Calculated properties

1. an intermediate of the gas-phase ligand exchange MoOF4 + Al(N(CH3)2)3 → MoO(N(CH3)2)F3 + Al(N(CH3)2)2F, singlet, with both the old and the new bonds: PW6B95-D3(BJ)//ωB97X-D3(BJ) (remark: not checked against measurements) enthalpy at 298 K relative to the separated reactants -177.2 kJ/mol
2. 2H-MoS2 (space group P63/mmc, hexagonal), complex formed by H in an interstitial position and a Se dopant on a S site, 2H polytype, at the measured lattice, charge -1: r²SCAN (remark: such values missed their lab check, which had only other elements) initial-state S 2p binding-energy shift from the perfect crystal (one atom 6.5 Å from the defect's centre) -0.32 eV
3. Si2CN4 (space group Aea2, orthorhombic), In dopant on a C site: r2SCAN with HSE06 band edges + a polaron self-interaction correction (remark: such peaks were too low in GaN; this method missed its lab check on levels) emission peak if radiative (electron capture at charge 0) 3.04 eV
4. thermal ALD of NiSi on Ni/Si-terminated NiSi(010) (axes b < a < c) from Ni(EtCp)2, then SiH4, doses: 10 Pa for 2 s then 100 Pa for 10 s, with 5 s purges: a mean-field microkinetic model on r2SCAN+rVV10//rev-vdW-DF2 (worse than guessing on published processes) (remark: this model missed its lab check; growth from the precursor alone may be false; the model has no sink for the precursor's carbon, so any that stays limits growth; no growth of NiSi, with solid SiC favoured; that may be false, as this functional puts deposition too far uphill) net Ni growth per cycle (200 °C) 0.00 atoms/nm², net Si growth per cycle (200 °C) 0.00 atoms/nm², net Ni growth per cycle (300 °C) 0.00 atoms/nm², net Si growth per cycle (300 °C) 0.00 atoms/nm², net Ni growth per cycle (400 °C) 0.00 atoms/nm², net Si growth per cycle (400 °C) 0.00 atoms/nm²
5. stibnite Sb2S3, Pd in an interstitial position: r2SCAN+rVV10 distance from the Pd atom to its nearest neighbour, S (charge +4) 2.46 Å, distance from the Pd atom to its nearest neighbour, S (charge +2) 2.38 Å, distance from the Pd atom to its nearest neighbour, S (charge 0) 2.22 Å, distance from the Pd atom to its nearest neighbour, S (charge -2) 2.41 Å
6. gaseous ClF2, name: chlorine difluoride: G0W0@ωB97X-D3(BJ)//ωB97X-D3(BJ) (remark: not checked against measurements) binding energy of occupied level 13 (counted from the highest, with levels of like energy grouped) 26.9 eV, binding energy of occupied level 14 (counted from the highest, with levels of like energy grouped) 27.9 eV, binding energy of occupied level 15 (counted from the highest, with levels of like energy grouped) 37.2 eV, binding energy of occupied level 16 (counted from the highest, with levels of like energy grouped) 37.6 eV
7. 4H-SiC (space group P63mc), Be on Si's site next to Ti on Si's site, in its lowest form at each charge: HSE06 (remark: the spin is unsure; not checked against measurements) relaxation volume (charge 0) 4.0 Å³, slope of the formation energy with tensile biaxial strain in the (001) plane (charge 0) -152 meV/%, slope of the formation energy with tensile strain under uniaxial stress along [100] (charge 0, minimum over orientations) -70 meV/%, slope of the formation energy with tensile strain under uniaxial stress along [100] (charge 0, maximum over orientations) -40 meV/%
8. amorphous In-Ga-Zn-O (In:Ga:Zn = 1:4:1), O atom (bonded to 3 Ga; 3.81 Å from the defect) at interstitial H (charge +1; as a hydroxyl; nearest metals Zn at 2.4 Å, Ga at 2.5 Å, Ga at 2.5 Å, In at 2.7 Å and In at 2.8 Å): r²SCAN (remark: not checked against measurements; a learned potential made the glass; without the cell's charged background, about 0.2 eV higher per unit of positive charge; with the core hole its sign may differ) initial-state O 1s binding-energy shift (relative to its element's mean in the defect-free film) -0.48 eV, initial-state O 1s binding-energy shift (relative to the same atom without the defect) 0.06 eV
9. the gas-phase dissociative electron attachment e⁻ + SbH(NEtMe)2 → SbH(NEtMe) + NEtMe⁻: CCSD(T)//ωB97X-D3(BJ) (remark: not checked against measurements) thermochemical threshold energy at 0 K 1.61 eV
10. (101) face of α-cristobalite (SiO2) bearing 4.9 single silanols (≡Si–OH) per square nanometre, reaction Ge-O-H* + ZnEt2 → Ge-O-ZnEt* + C2H6 (next cycle's ligand exchange; following O-H* + GeCl4 → O-GeCl3* + HCl and then O-GeCl3* + H2O → O-GeCl2(OH)* + HCl and then O-GeCl2(OH)* + H2O → O-GeCl(OH)2* + HCl and then O-GeCl(OH)2* + H2O → O-Ge(OH)3* + HCl; the grafted Ge is bonded to one O of the surface), 1.63 nm² cell: HSE06-D3(BJ)//r2SCAN+rVV10 (remark: not checked against measurements) adsorption energy before reaction (negative if bound) -0.79 eV, reaction energy (from the separated reactants to the separated products, at the best site found) -1.52 eV
11. non-crystalline Al3O3N, reaction Al-O + NH3 → Al-NH2 + H-O of one molecule with one Al-O bond, at one 1.86 Å bond picked as typical, with the attacked Al bonded to 5 O and 1 N, and the leaving O to 3 Al at angles of 129° and 140° to the bond: r2SCAN on r2SCAN+rVV10 geometries (remark: the same calculation in r2SCAN+rVV10 missed its lab check on reaction energies; a learned potential made the glass; other bonds change too; the search is unsure in glasses with a metal; includes a lasting rearrangement of the glass) reaction energy (from the free gas and the empty glass, negative if favourable) 2.71 eV
12. bare (10-10)-oriented ruthenium surface, ordered monolayer of the carboxylic acid C9H18O2 (R-COOH → RCOO* + ½ H2, R = octyl), 3.49 molecules per nm², 2 per cell: optB88-vdW on rev-vdW-DF2 geometries (remark: not checked against measurements; noisy by about 0.05 eV) work function of the uncoated surface 5.04 eV
13. Si–O bond cleavage in Si(OH)F2-OSiH3 (a cluster model of SiO2) by H3PO4 in aqueous solution, 6 further explicit waters, etchant at 1 mol/L, associative path: ωB97M-V/SMD//B3LYP-D4 (remark: this method missed its lab check) electronic energy of the product complex relative to the separated reactants -35.6 kJ/mol
14. gas-phase dissociative ionization e⁻ + Ta(NtBu)(NMe2)2 → Ta(NtBu)(NMe2) + NMe2⁺ (rearranged) + 2 e⁻: PBE0-D3(BJ)//ωB97X-D3(BJ) (remark: not checked against measurements) thermochemical threshold energy at 0 K 9.82 eV
15. clean TiC(100) surface with an adsorbed Pt_5 cluster, unreacted with the surface: PBEsol (remark: the same calculation in r2SCAN+rVV10 missed its lab check; a larger cell may hold a lower, longer shape) energy of the heaped or upright form less the flat-lying form -0.51 eV
16. non-crystalline As2Se3, one triplet O2 molecule, at one cell's bottleneck, centred 2.51 Å from the nearest atom of the undisturbed glass, closest contact O to As 2.64 Å, at the transition state: r2SCAN+rVV10 (remark: a learned potential made the glass; the search can miss sites where the gas takes an electron or reacts; what the saddle joins is unconfirmed; the barrier is only a lower bound for its path) Bader charge of the molecule -0.20 e, share of the free molecule's spin that stays on it 0.91, bond length in the molecule 1.241 Å, largest displacement of an atom of the glass 0.84 Å, strain energy of the glass 0.61 eV
17. Ag at the Σ7(321)[-111] symmetric tilt GB in fcc Rh, substituting for Rh, 3.7 solute atoms per nm²: LAK + Landauer transport (remark: the same calculation in r2SCAN missed its lab check on pure metals' clean boundaries; the solute changed the boundary's structure; may not be converged) specific resistance added to the clean boundary's -0.012 fΩ m², specific resistance 0.483 fΩ m², mean electron reflection probability 52.9 %, Landauer conductance per area 1.096 ×10¹⁵ S/m²
18. amorphous Ga2O3 (a-Ga2O3), O atom (neighbours Ga at 1.83 Å (which has 4 O), Ga at 1.93 Å (5 O), Ga at 1.97 Å (4 O); 3.03 Å from the defect) at an O vacancy (charge 0; the missing O was bonded to 3 Ga; nearest metals Ga at 1.4 Å, Ga at 1.7 Å, Ga at 2.3 Å, Ga at 3.3 Å and Ga at 3.4 Å), 1 eV broadening, energy scale calibrated to ZnO's measured peak: LAK with a full core hole on r2SCAN geometries (remark: not checked against measurements; a learned potential made the glass; includes a lasting rearrangement of the glass) peak cross-section of the O K-edge absorption (1st of 2 peaks) 0.99 Mb, peak cross-section of the O K-edge absorption (2nd of 2 peaks) 1.06 Mb
19. an adatom of Ni on free-standing monolayer WS2 (2H) under 2% biaxial compression: dielectric-dependent range-separated hybrid r2SCAN (remark: such values missed their lab check) transition level above valence band (+1/0) 0.61 eV, transition level below conduction band (+1/0) 2.51 eV, transition level relative to the vacuum level (+1/0) -5.75 eV
20. diamond cubic Si (space group Fd-3m), interstitial N next to interstitial O, net spin 0 μB at charge +1 and 1 μB at charge 0: r²SCAN (remark: one charge is never the lowest (negative U); one vibration describes it poorly; from an extrapolated curve; such barriers missed their lab check, and real ones can be far lower) classical capture barrier from the configuration-coordinate curves (electron capture at charge +1) 0.19 eV
21. rock-salt MgO, Hg dopant on a Mg site, charge -1, spin 1/2, about Oh symmetry, nucleus: O with 5 Mg at 1.93 to 2.12 Å and 1 Hg at 2.36 Å, 2.36 Å from the atom with the most spin, mean of 6 alike: r2SCAN on HSE06 geometries quadrupole coupling eQVzz/h of ¹⁷O 0.21 MHz, net spin on the atom (in its Voronoi cell) 0.084 electrons
22. amorphous Al2O3 on an amorphous SiO2 substrate, Al atom (bonded to 1 H at 1.69 Å and 4 O at 1.82 to 1.92 Å; bonded to the added H; 0.3 Å into the amorphous Al2O3 from the interface) at an O vacancy with added 2 H (charge +2; 1.8 Å into the amorphous Al2O3 from the interface) in a stack: r2SCAN ΔSCF on HSE06 geometries (remark: atoms' shifts narrowly missed their lab check; one small model of the interface; includes a wider rearrangement of the stack; the frozen core made Al's shifts 12% off in test molecules) core-level Al 2p binding-energy shift (relative to the mean line inside the amorphous Al2O3 without the defect) 1.62 eV
23. fourth transition state in the aqueous cleavage of the Si-O bond of Si-OH at a corner of the cage Si4O6, whose other corners bear H (a cluster model of SiO2) by water (helped by H3PO4), 3 further explicit waters, etchant at 1 mol/L, associative path; at this point: Si-O breaks: B3LYP-D4/C-PCM Si-O distance (bond to the leaving group) 2.480 Å, magnitude of the imaginary frequency 95 cm-1
24. bare monoclinic ZrO2(-111), F atom (in C2F3O2; bonded to C; one of 3 alike) of reacted CF3COOH (split into C2F3O2 (on Zr) and H (on O)), coverage 0.75 per nm²: HSE06 ΔSCF on r2SCAN+rVV10 geometries (remark: its lab check passed, but had no case like this; other products may be lower) core-level F 1s binding energy (from the vacuum level of the adsorbate-free surface, calibrated to one measured line) 693.08 eV